Simulation summary

| formula | space group | theory | bulk modulus [GPa] |
|---|---|---|---|
| V3CuN | Pm-3m | GGA-PBEsol | 236 |
| TiVMoCo | F-43m | MACE-MPA-0 (machine-learned potential) | 194 |
| K2Mg3SnP4 | C222 | PET-OMat-S (machine-learned potential) | 25 |
| PtCuAl2 | Cm | SevenNet-0 (machine-learned potential) | 136 |
| TaWB | Cmcm | PET-MAD-S 1.6 (machine-learned potential) | 238 |
| Hf2Pd | I4/mmm | r²SCAN | 146 |
| YNi3Ag2 | P6/mmm | GGA-PBEsol | 139 |
| Ca2Ga3Ge | Cm | GGA-PBEsol | 55 |
| Cu7Te | Fm-3m | vdW-DF3-opt1 | 134 |
| TaPtAl | Imma | GGA-PBEsol | 228 |
| NaLaIn2Cl6 | R3 | GGA-PBEsol | 16 |
| TaMoPt2 | Cmmm | PET-OMAD-S (machine-learned potential) | 279 |